DFT results

- Si3Ge2Sn in P3m1: SevenNet-l3i5 (machine-learned potential) G_Hill 32.93 GPa, modulus of elasticity (Hill average) 84.82 GPa, C11 114.8 GPa, C12 47.86 GPa, C13 40.44 GPa, C33 112.6 GPa
- NaAgLi2S2 in P-4m2: PET-OMAD-S (machine-learned potential) G_Hill 13.47 GPa, modulus of elasticity (Hill average) 36.69 GPa, ΔH_mix relative to NaLiS (F-43m) and AgLiS (F-43m) 5.840 meV per atom, Poisson's ratio (Voigt–Reuss–Hill average) 0.362, polycrystalline longitudinal elastic wave velocity vl 4.418 km/s, shear sound speed (polycrystalline) 2.055 km/s
- zinc-blende AlAs in F-43m: PET-OMat-S (machine-learned potential) G_Hill 39.82 GPa, modulus of elasticity (Hill average) 99.63 GPa, C11 103.2 GPa, C12 48.43 GPa, C44 51.16 GPa, Poisson's ratio (Voigt–Reuss–Hill average) 0.251 [measured: shear modulus 44 GPa, Young's modulus 116 GPa, C11 120 GPa, C12 57 GPa (zincblende, 298 K), C44 57.2 GPa (zinc blende, 300 K), Poisson's ratio 0.26 (zincblende)]
- In2AlGaS6 in R3: PET-OMat-S+D3(BJ) (machine-learned potential) G_Hill 27.49 GPa, modulus of elasticity (Hill average) 74.12 GPa, Γ-point frequency of the computational cell's topmost phonon branch 364.4 cm⁻¹, ΔH_mix relative to InGaS3 (R3c) and InAlS3 (R3c) 1.672 meV per atom, Poisson's ratio (Voigt–Reuss–Hill average) 0.348, polycrystalline longitudinal elastic wave velocity vl 5.191 km/s
- Hf2Ti7 in Amm2: PET-OMat-S (machine-learned potential) G_Hill 54.16 GPa, modulus of elasticity (Hill average) 137.7 GPa, Poisson's ratio (Voigt–Reuss–Hill average) 0.271, polycrystalline longitudinal elastic wave velocity vl 4.974 km/s, shear sound speed (polycrystalline) 2.788 km/s, ΘD (elastic) 350.4 K
- InN in F-43m: DFT (r2SCAN) G_Hill 54.59 GPa, modulus of elasticity (Hill average) 144.9 GPa, C11 178.2 GPa, C12 120.3 GPa, C44 83.45 GPa, Poisson's ratio (Voigt–Reuss–Hill average) 0.327
- Ga4AlAsP3Sb in Cm: SevenNet-l3i5 (machine-learned potential) G_Hill 34.43 GPa, modulus of elasticity (Hill average) 87.80 GPa, Γ-point frequency of the computational cell's topmost phonon branch 403.9 cm⁻¹, ΔH_mix relative to Ga4AlAs4Sb (Cm) and Ga4AlP4Sb (Cm) -5.574 meV per atom, Poisson's ratio (Voigt–Reuss–Hill average) 0.275, Vickers hardness (empirical model) 5.199 GPa
- InAlPSb in Pm: DFT (LDA) G_Hill 30.60 GPa, modulus of elasticity (Hill average) 78.93 GPa
- Pt4Bi7Sb in R3: PET-OMat-S (machine-learned potential) G_Hill 22.67 GPa, modulus of elasticity (Hill average) 61.68 GPa, Γ-point frequency of the computational cell's topmost phonon branch 144.6 cm⁻¹, ΔH_mix relative to PtBi2 (Pa-3) and PtSb2 (Pa-3) 5.107 meV per atom, Poisson's ratio (Voigt–Reuss–Hill average) 0.360, polycrystalline longitudinal elastic wave velocity vl 2.882 km/s
- zinc-blende SnGe: PET-OMat-S (machine-learned potential) G_Hill 26.95 GPa, modulus of elasticity (Hill average) 66.96 GPa, C11 67.46 GPa, C12 31.23 GPa, C44 35.17 GPa, Poisson's ratio (Voigt–Reuss–Hill average) 0.242
- InGaAl4As6 in C222: PET-OMat-S (machine-learned potential) G_Hill 36.30 GPa, modulus of elasticity (Hill average) 91.16 GPa, Γ-point frequency of the computational cell's topmost phonon branch 366.4 cm⁻¹, ΔH_mix relative to GaAl2As3 (I-4m2) and InAl2As3 (I-4m2) 1.343 meV per atom, Poisson's ratio (Voigt–Reuss–Hill average) 0.256, Vickers hardness (empirical model) 5.481 GPa
- In3GaN4 in P-43m: GFN1-xTB (tight binding) G_Hill 35.74 GPa, modulus of elasticity (Hill average) 93.41 GPa, ΔH_mix relative to InN (F-43m) and GaN (F-43m) -39.75 meV per atom, Poisson's ratio (Voigt–Reuss–Hill average) 0.307, Vickers hardness (empirical model) 5.396 GPa, polycrystalline longitudinal elastic wave velocity vl 4.594 km/s
- Cs3TaO8 in I-42m: MACE-MPA-0 (machine-learned potential) G_Hill 13.57 GPa, modulus of elasticity (Hill average) 35.77 GPa, C11 61.27 GPa, C12 21.09 GPa, C13 20.20 GPa, C33 51.20 GPa
- In3Al2As4P in Imm2: SevenNet-0 (machine-learned potential) G_Hill 23.36 GPa, modulus of elasticity (Hill average) 61.19 GPa, Γ-point frequency of the computational cell's topmost phonon branch 323.9 cm⁻¹, ΔH_mix relative to In3Al2As5 (Imm2) and In3Al2P5 (Imm2) 5.974 meV per atom, Poisson's ratio (Voigt–Reuss–Hill average) 0.310, Vickers hardness (empirical model) 3.527 GPa
- Sr3Zr2SnO9 in Cmmm: rigid-ion Morse (force field) G_Hill 97.35 GPa, modulus of elasticity (Hill average) 245.7 GPa, Γ-point frequency of the computational cell's topmost phonon branch 915.0 cm⁻¹, Poisson's ratio (Voigt–Reuss–Hill average) 0.262, polycrystalline longitudinal elastic wave velocity vl 7.362 km/s, shear sound speed (polycrystalline) 4.183 km/s
- B1 AlN: MACE-MPA-0 (machine-learned potential) G_Hill 222.4 GPa, modulus of elasticity (Hill average) 514.0 GPa, C11 445.2 GPa, C12 150.5 GPa, C44 293.2 GPa, Poisson's ratio (Voigt–Reuss–Hill average) 0.156 [measured: AlN (P63mc): shear modulus 128 GPa (isotropic average); AlN (hexagonal, P63mc): Poisson's ratio 0.25 (ceramic); AlN (wurtzite, P63mc): Young's modulus 300 GPa (ceramic)]
- HgZn7Se8 in Pm: Stillinger-Weber (force field) G_Hill 27.36 GPa, modulus of elasticity (Hill average) 71.99 GPa, Γ-point frequency of the computational cell's topmost phonon branch 333.1 cm⁻¹
- NaAgSc2Te3Se in P4/mmm: PET-MAD-S 1.6 (machine-learned potential) G_Hill 28.41 GPa, modulus of elasticity (Hill average) 73.96 GPa, C11 108.1 GPa, C12 34.17 GPa, C13 34.27 GPa, C33 141.5 GPa
- GaAlAsSb in Pm: DFT (PBE) G_Hill 31.77 GPa, modulus of elasticity (Hill average) 79.52 GPa, Γ-point frequency of the computational cell's topmost phonon branch 344.8 cm⁻¹, Poisson's ratio (Voigt–Reuss–Hill average) 0.251, Vickers hardness (empirical model) 4.798 GPa, polycrystalline longitudinal elastic wave velocity vl 4.595 km/s
- Hf2ZrS6 in C2/m: PET-OMAD-S+D3(BJ) (machine-learned potential) G_Hill 32.91 GPa, modulus of elasticity (Hill average) 80.85 GPa
- FeCoNi4B6 in Cm: PET-OMat-S (machine-learned potential) G_Hill 119.3 GPa, modulus of elasticity (Hill average) 311.6 GPa, Γ-point frequency of the computational cell's topmost phonon branch 753.6 cm⁻¹, ΔH_mix relative to CoNi2B3 (C2/m) and FeNi2B3 (C2/m) -0.360 meV per atom
- Cd2STe in P3m1: Stillinger-Weber (force field) G_Hill 26.18 GPa, modulus of elasticity (Hill average) 66.60 GPa, C11 81.09 GPa, C12 31.33 GPa, C13 29.95 GPa, C33 94.61 GPa
- W3GeSi5 in Fmm2: PET-OMat-S (machine-learned potential) G_Hill 151.4 GPa, modulus of elasticity (Hill average) 365.2 GPa
- Al4PAs3 in I-42m: MACE-MPA-0 (machine-learned potential) G_Hill 38.51 GPa, modulus of elasticity (Hill average) 100.9 GPa, C11 121.7 GPa, C12 71.68 GPa, C13 72.21 GPa, C33 121.8 GPa